Simulation summary

Crystal; Symmetry; Case; Functional; Remark; Vacancy trapping energy of interstitial phosphorus neglecting zero-point energy (positive when trapping is favorable) [eV]; Energy released when the vacancy captures an interstitial P atom (positive if exothermic, with r²SCAN zero-point correction) [eV]
hexagonal Ti (titanium); P63/mmc; P–vacancy complex, P adjacent to 12 Ti; r2SCAN+rVV10 on rescaled r2SCAN geometries; not checked against measurements; 3.15; 3.18